Computed values

- MoI4* → MoI3* + I* on Mo(110) precovered with 7.1 CH3/nm², in-plane cell area 1.12 nm²: r²SCAN+rVV10//rev-vdW-DF2 (remark: the same calculation in rev-vdW-DF2 missed its lab check on clean surfaces' barriers; the layer rearranges into a higher form than its reference, and a lower one may exist; an adsorbed state may be short-lived) activation barrier relative to the adsorbed reactant 0.45 eV
- CHC(CF3)O(a) → CC(CF3)O(a) + H(a) on the Rh(100) facet: rev-vdW-DF2 (remark: this method missed its lab check) activation barrier relative to the adsorbed reactant 0.87 eV
- the reaction SiH(CH3)3* → SiH(CH3)2* + CH3* on Ir(111) precovered with 7.8 Si per nm², 1.03 nm² cell: rev-vdW-DF2 (remark: this method missed its lab check on clean surfaces' barriers) activation barrier relative to the adsorbed reactant 1.24 eV, transition-state energy referenced to the vapor-phase reactant 0.84 eV, change in transition-state energy from the clean surface, with both energies relative to the gas 0.29 eV